Calculated properties

Task: estimate the r²SCAN+rVV10 result for SrCaBe₂O₄ (space group No. 82).
Answer: total magnetic moment per atom 0.00 μ_B/atom

Task: estimate the r²SCAN result for the (111) facet of TiNi₂Pt (space group No. 123) (without spin polarization).
Answer: γ_surf 2.13 J/m2

Task: estimate the DD-r²SCANH with spin-orbit coupling result for CuZnScS₃ (space group No. 160).
Answer: DD-r²SCANH Eg(min. direct) − Eg(fundamental) 0.53 eV

Q: What does r²SCAN+rVV10 give for Na3ScCl6 (space group P1)?
A: The compression modulus is 22 GPa.

Q: What does r²SCAN give for CsRbLa₂Th₂Ti₂O₁₂ (space group No. 99)?
A: The volume per atom is 15.7 Å^3/atom.

Task: estimate the HSE result for CsGaPo₂ (space group No. 140).
Answer: calculated minimum direct energy gap 1.80 eV, bandgap calculated with spin–orbit coupling (SOC) 0.61 eV, crystal density 6.31 g/cc and decomposition energy (negative if stable) 37 meV atom⁻¹

Q: What does r²SCAN+rVV10 give for CsY₂₁B₂₈Cl₁₄ (space group No. 147)?
A: The compression modulus is 40 GPa.

Task: estimate the r²SCAN result for CaHf₂N₂ (space group No. 166).
Answer: compression modulus 153 GPa

Q: What does r²SCAN give for CdPtO₃ (space group No. 148)?
A: The enthalpy of formation is -0.89 eV/atom.

Q: What does r²SCAN give for LuSc₂₂MoSe₂₄S₂₄ (space group No. 1)?
A: The total magnetic moment per atom is 0.00 μ_B/atom.

Task: estimate the r²SCANh result for Zn₁₅PdSn₈O₃₂ (space group No. 2).
Answer: enthalpy of formation -1.67 eV/atom

Task: estimate the r²SCAN result for MnFe6Co4Al (space group P4/nmm).
Answer: enthalpy of formation -0.21 eV/atom

Task: estimate the r²SCAN result for MgSi2O5 (space group C2/c).
Answer: volume per atom 11.2 Å^3/atom

Q: What does r²SCAN give for the (103) facet of HfNb₂C₂ (space group No. 71) (remark: on (103), O nearest to Hf and Nb, H to Hf)?
A: The r2SCAN E_act for H₂O_ads dissociation is 0.26 eV and the TS energy for H₂O bond scission calculated with the r2SCAN meta-GGA is -0.5 eV.

Q: What does r²SCAN give for the (100) facet of CuTcO₄ (space group No. 82)?
A: The cation-site H₂O adsorption energy is -0.56 eV, the cation-site NH₃ adsorption energy is -0.97 eV and the E_ads(H₂O) − E_ads(NH₃) on a metal or metalloid ion is 0.41 eV.

Task: estimate the r²SCAN+rVV10 result for the (100) facet of wurtzite-derived Mg₂SbN₃ (space group No. 36).
Answer: γ_surf 1.56 J/m2